amorphous In-Zn oxide (In:Zn = 1:3), O atom (bonded to 3 In; 3.33 Å from the defect) at an O vacancy holding two H (charge 0; as two H on metals; the missing O was bonded to 3 In and 1 Zn; nearest metals In at 1.7 Å, Zn at 2.3 Å, In at 2.4 Å, In at 2.7 Å and In at 3.6 Å) by DFT (r2SCAN) (remark: not checked against measurements; a learned potential made the glass; with the core hole its sign may differ) => initial-state O 1s binding energy relative to the average for oxygen in the defect-free film -0.46 eV, O 1s BE shift (initial state only, same atom, defective minus pristine) 0.06 eV